We ran r²SCAN with HSE06 band edges on Mg on Cu's site in Cu2CdGeSeS3 in Cm and found that its (1+/0) defect level above the top of the valence band is 1.40 eV and its (1+/0) defect level below the bottom of the conduction band is 0.01 eV.
We ran HSE on silicon on the aluminum site (Si_Al) in Ba3Al3As5 in R-3c (Wyckoff position 36f (0.03, 0.48, 0.05)) (remark: further charges may be stable) and found that its (1+/1−) defect level above the top of the valence band is 1.44 eV and its (1+/1−) defect level below the bottom of the conduction band is 0.51 eV.
When a vacancy on the sulfur sublattice (V_S) in Sc2S3 (scandium sesquisulfide) in Fddd (16e site (0.37, 0.12, 0.12)) is calculated with DD-RSH-CAM (remark: further charges may be stable), the (2+/1+) defect level above the top of the valence band is 2.29 eV, the (2+/1+) defect level below the bottom of the conduction band is 0.08 eV, the (1+/0) defect level above the top of the valence band is 2.35 eV and the (1+/0) defect level below the bottom of the conduction band is 0.02 eV.
We ran r²SCAN with HSE06 band edges on a hydrogen interstitial (H_i) in UO2Cl2 (uranyl dichloride) in Pnma and found that its (1+/0) defect level above the top of the valence band is 1.63 eV and its (1+/0) defect level below the bottom of the conduction band is 1.80 eV.
When Mg on Hf's site next to Sc on Hf's site in monoclinic HfO2 in P21/c is calculated with PBE0 (remark: the host may rearrange around Mg_Hf–Sc_Hf(+2); the host may rearrange around Mg_Hf–Sc_Hf(+1)), the (2+/1+) defect level above the top of the valence band is 0.76 eV.
When nitrogen on the sulfur site (N_S) in WSeS (tungsten sulfide selenide) in P-3m1 is calculated with r²SCAN+rVV10 with HSE06 band edges, the (0/1−) defect level above the top of the valence band is 0.32 eV and the (0/1−) defect level below the bottom of the conduction band is 1.07 eV.
We ran HSE on a vacancy on the copper sublattice (V_Cu) in Cu2ZnGeSe2S2 in Pmn21 and found that its (0/1−) defect level above the top of the valence band is 0.06 eV and its (0/1−) defect level below the bottom of the conduction band is 1.40 eV.
We ran DD-RSH-CAM on molybdenum on the indium site (Mo_In) in bixbyite indium sesquioxide (on the 24d position, fractional coordinates 0.28, 0, 0.25) (remark: further charges may be stable) and found that its (3+/2+) defect level above the top of the valence band is 2.10 eV, its (3+/2+) defect level below the bottom of the conduction band is 1.60 eV, its (2+/1+) defect level above the top of the valence band is 2.83 eV and its (2+/1+) defect level below the bottom of the conduction band is 0.86 eV.
When magnesium on the zirconium site paired with magnesium on the zirconium site (Mg_Zr–Mg_Zr) in baddeleyite (zirconium oxide) is calculated with r²SCAN, the (2−/4−) defect level above the top of the valence band is 1.15 eV.
We ran DD-RSH-CAM on a nickel interstitial (Ni_i) in B1 magnesia and found that its (2+/1+) defect level above the top of the valence band is 4.18 eV, its (2+/1+) defect level below the bottom of the conduction band is 4.39 eV, its (1+/0) defect level above the top of the valence band is 6.75 eV and its (1+/0) defect level below the bottom of the conduction band is 1.82 eV.
We ran r²SCAN+rVV10 with HSE06 band edges on a hydrogen interstitial (H_i) in RbI3 (rubidium triiodide) in Pnma and found that its (1+/0) defect level above the top of the valence band is 1.08 eV, its (1+/0) defect level below the bottom of the conduction band is 1.50 eV, its (0/1−) defect level above the top of the valence band is 1.20 eV and its (0/1−) defect level below the bottom of the conduction band is 1.39 eV.
When a vacancy on the hafnium sublattice (V_Hf) in HfZrO4 (hafnium zirconate) in P-4m2 is calculated with r²SCAN with HSE06 band edges, the (4+/3+) defect level above the top of the valence band is 1.42 eV, the (4+/3+) defect level below the bottom of the conduction band is 4.54 eV, the (1+/4−) defect level above the top of the valence band is 1.75 eV and the (1+/4−) defect level below the bottom of the conduction band is 4.21 eV.
We ran DD-RSH-CAM on a vacancy on the arsenic sublattice (V_As) in BaZn2(AsO4)2 in P21/c and found that its (0/1−) defect level above the top of the valence band is 5.05 eV, its (0/1−) defect level below the bottom of the conduction band is 2.80 eV, its (1−/3−) defect level above the top of the valence band is 5.84 eV, its (1−/3−) defect level below the bottom of the conduction band is 2.02 eV, its (3−/5−) defect level above the top of the valence band is 7.50 eV and its (3−/5−) defect level below the bottom of the conduction band is 0.35 eV.
We ran r²SCAN with HSE06 band edges on the oxygen self-interstitial (O_i) in cubic yttrium(III) oxide and found that its (1+/0) defect level above the top of the valence band is 0.78 eV, its (1+/0) defect level below the bottom of the conduction band is 4.87 eV, its (0/2−) defect level above the top of the valence band is 1.93 eV and its (0/2−) defect level below the bottom of the conduction band is 3.72 eV.
We ran r²SCAN with HSE06 band edges on the zinc self-interstitial (Zn_i) in ZnGa2O4 (zinc gallium oxide) in Imma (remark: further charges may be stable) and found that its (2+/1+) defect level above the top of the valence band is 3.25 eV, its (2+/1+) defect level below the bottom of the conduction band is 0.11 eV, its (1+/0) defect level above the top of the valence band is 3.34 eV and its (1+/0) defect level below the bottom of the conduction band is 0.03 eV.
We ran r²SCAN with HSE06 band edges on a vacancy on the oxygen sublattice (V_O) in K2NiF4-type Ba2ZrO4 (4e site (0, 0, 0.16)) (remark: further charges may be stable) and found that its (2+/1+) defect level above the top of the valence band is 2.94 eV, its (2+/1+) defect level below the bottom of the conduction band is 1.66 eV, its (1+/0) defect level above the top of the valence band is 4.18 eV and its (1+/0) defect level below the bottom of the conduction band is 0.42 eV.
We ran r²SCAN+rVV10 with HSE06 band edges on P on Si's site in GeSiSe3 in C2/m and found that its (1+/1−) defect level above the top of the valence band is 0.58 eV and its (1+/1−) defect level below the bottom of the conduction band is 0.97 eV.
When S vacancy in Cs5Nb2S4Cl9 in Immm is calculated with DD-RSH-CAM, the (0/1−) defect level above the top of the valence band is 2.94 eV and the (0/1−) defect level below the bottom of the conduction band is 1.21 eV.
When Al vacancy in Sr6Sc2Al4O15 in C2 (site 4c at 0.19 0.04 0.76) is calculated with r²SCAN with HSE06 band edges (remark: further charges may be stable), the (3+/2+) defect level above the top of the valence band is 1.04 eV, the (3+/2+) defect level below the bottom of the conduction band is 4.73 eV, the (2+/1+) defect level above the top of the valence band is 1.17 eV, the (2+/1+) defect level below the bottom of the conduction band is 4.61 eV, the (1+/0) defect level above the top of the valence band is 1.71 eV and the (1+/0) defect level below the bottom of the conduction band is 4.07 eV.
When interstitial H in Sr4Se3S in P4/mmm is calculated with HSE, the (1+/1−) defect level above the top of the valence band is 1.94 eV and the (1+/1−) defect level below the bottom of the conduction band is 1.16 eV.
When As vacancy in chalcopyrite Ga2AsP in I-42d is calculated with r²SCAN with HSE06 band edges (remark: further charges may be stable), the (3+/1+) defect level above the top of the valence band is 0.02 eV, the (3+/1+) defect level below the bottom of the conduction band is 2.03 eV, the (1+/1−) defect level above the top of the valence band is 0.94 eV, the (1+/1−) defect level below the bottom of the conduction band is 1.11 eV, the (1−/2−) defect level above the top of the valence band is 1.67 eV and the (1−/2−) defect level below the bottom of the conduction band is 0.39 eV.
When N vacancy in GaAlN2 in P3m1 (site 1b at 1/3 2/3 0.87) is calculated with r²SCAN with HSE06 band edges, the (3+/2+) defect level above the top of the valence band is 0.44 eV, the (3+/2+) defect level below the bottom of the conduction band is 3.77 eV, the (2+/1+) defect level above the top of the valence band is 0.45 eV, the (2+/1+) defect level below the bottom of the conduction band is 3.76 eV, the (1+/0) defect level above the top of the valence band is 3.54 eV and the (1+/0) defect level below the bottom of the conduction band is 0.67 eV.
We ran HSE on a hydrogen interstitial (H_i) in Y2ZnSe4 in Fd-3m (remark: further charges may be stable) and found that its (1+/1−) defect level above the top of the valence band is 1.04 eV and its (1+/1−) defect level below the bottom of the conduction band is 0.02 eV.
We ran HSE on potassium on the barium site (K_Ba) in α-BaSn(PO4)2 (remark: further charges may be stable) and found that its (0/1−) defect level above the top of the valence band is 0.60 eV and its (0/1−) defect level below the bottom of the conduction band is 5.34 eV.